orthorhombic GaInSTe (space group Fmmm); SevenNet-0 (machine-learned potential); ΔEf: -0.27 eV/atom
hexagonal GeSnSeTe (space group P-6m2); rev-vdW-DF2; ΔEf: -0.15 eV/atom
CrAlHfN3 (space group I4mm); WC (remark: doubtful: it includes the strain energy of another functional's geometry); ΔEf: -1.16 eV/atom
rhombohedral SnZn2SiO6 (space group R3); PBEsol; ΔEf: -1.89 eV/atom
Fe2CoPd (space group Cmcm); PBEsol; ΔEf: 0.06 eV/atom
tetragonal SnPbCl4 (space group P4/nmm); r2SCAN+rVV10; ΔEf: -1.23 eV/atom
RuCoPdSi6 (space group I4mm); PBEsol; ΔEf: -0.40 eV/atom
tetragonal Pt2BaS3 (space group P41212); LDA (remark: doubtful: it includes the strain energy of another functional's geometry); ΔEf: -1.10 eV/atom
orthorhombic Al3BSb2As2 (space group Pmm2); PBEsol; ΔEf: 0.02 eV/atom
orthorhombic Zn10CdGd (space group Imma); PBE+U; ΔEf: -0.15 eV/atom
PrCu3C2 (space group P6/mmm); LAK (remark: doubtful: it includes the strain energy of another functional's geometry); ΔEf: 0.61 eV/atom
rhombohedral Ga3In2PAs4 (space group R3m); PET-MAD-S 1.6 (machine-learned potential); ΔEf: -0.40 eV/atom
rhombohedral Ge2SSe (space group R-3m); PBEsol; ΔEf: -0.25 eV/atom
In5GaSbAs5 (space group P3m1); MACE-MPA-0 (machine-learned potential); ΔEf: -0.23 eV/atom
rhombohedral HfSnPb2O6 (space group R3m); MACE-MPA-0 (machine-learned potential); ΔEf: -2.14 eV/atom
trigonal Hg3SeTe2 (space group P3m1); PBE+D3(BJ); ΔEf: -0.10 eV/atom